Computed values

Within r2SCAN, the (10-12) face of Ga2PtPd3Sc2 [P3m1] is found to have a specific surface energy of 1.4 J/m2.

The (0001) face of Ni9Hf2Sc [R-3m] (spin polarisation off) was studied in PBEsol, where its specific surface energy equals 2.3 J/m2.

Within r2SCAN, the (10-11) face of AlO4N [P6_3/m] is found to have a specific surface energy of 0.5 J/m2.

The (311) surface of FrRb2As [Fm-3m] was studied in r2SCAN, where its specific surface energy equals 0.1 J/m2.

The (001) surface of Ta2RuSi [P42/n] was studied in r2SCAN, where its specific surface energy equals 2.6 J/m2.

The (110) surface of Ni5ZrO4(BO3)2 [Pmc21] was studied in r2SCAN (remark: may be polar), where its specific surface energy equals 1.2 J/m2.

The (001) surface of Al2GeO5 [C2/c] was studied in r2SCAN, where its specific surface energy equals 1.7 J/m2.

The (110) surface of Li2HgSnSe4 [Pmn21] was studied in r2SCAN+rVV10, where its specific surface energy equals 0.3 J/m2.

The (10-12) face of AlMn3 [P6_3/mmc] was studied in r2SCAN, where its specific surface energy equals 1.9 J/m2.

The (201) surface of BaNdV2O6 [P4/mmm] was studied in r2SCAN, where its specific surface energy equals 1.2 J/m2.

Within r2SCAN, the (111) face of RbB2F7 [C2] is found to have a specific surface energy of 0.1 J/m2.

Within r2SCAN, the (211) face of MnHf10Sb5 [I422] is found to have a specific surface energy of 1.7 J/m2.

The (102) face of Cu2Mn [P4/nmm] was studied in r2SCAN, where its specific surface energy equals 1.9 J/m2.

Within r2SCAN, the (101) face of NaAgSn2F10·2H2O [C2/m] is found to have a specific surface energy of 0.2 J/m2.

The (001) face of Mn2TaB4 [Immm] was studied in r2SCAN, where its specific surface energy equals 2.2 J/m2.

Within r2SCAN, the (01-12) face of Al2NiGeO6 [R3] (remark: may be polar) is found to have a specific surface energy of 1.9 J/m2.